DFT results

compound & symmetry & system & theory & result \\
\hline
CoBa$_{2}$O$_{3}$ & Immm & - & GGA-PBEsol & atomic volume 16 Å³ per atom \\
RhNaS$_{2}$ & P-3m1 & uniaxial [11-20] strain of -1% & PBE0 & computed bandgap 2.8 eV \\
NiRu$_{2}$W & P4/mmm & fixed NbRu$_{2}$Ni cell & r2SCAN+rVV10 & net spin moment 0.0 Bohr magnetons per atom \\
CdK$_{2}$Cs$_{2}$P$_{2}$ & R-3m & - & PET-MAD-S 1.6 (machine-learned potential) & modulus of rigidity (Hill average) 7.31 GPa; E$_{VRH}$ 19.12 GPa; C$_{11}$ 28.47 GPa; C$_{12}$ 10.39 GPa; C$_{13}$ 5.46 GPa; C$_{33}$ 51.84 GPa \\
ZrLu$_{2}$N$_{2}$ & R-3m & - & rVV10 & lowest Γ-point phonon frequency excluding acoustic modes (imaginary reported as negative) 76.24 cm-1 \\
GaZn$_{2}$EuSi & I4mm & - & r2SCAN+SOC & computed bandgap 0.0 eV \\
SnScO$_{2}$ & R-3m & - & HSE06 & computed bandgap 0.0 eV \\
ZnCrNb$_{2}$ & P4/mmm & - & r²SCAN & calculated density 8.177 g/cm^3; ⟨d$_{NN}$⟩ 2.690 Å; unit-cell edge length a 3.152 Å; unit cell dimension c 6.196 Å; Cr-site bond length averaged over the 14 nearest neighbours 2.866 Å \\